Formula & Space group & Case & Functional & Result \\
\hline
orthorhombic Cu2GeSe3 & Imm2 & Zn substituting for Cu, 25% Zn & r2SCAN & density of states within about 0.4 eV of the Fermi level 0.149 states/eV per atom \\
SnS$_{2}$ (tin disulfide) & #227 & Cu$_{Sn}$ defect, 6.25% Cu & r2SCAN & lattice constant a 10.39 Å; mean distance from the doped site to its 6 nearest neighbours 2.411 Å; change in volume per atom -1.350 % \\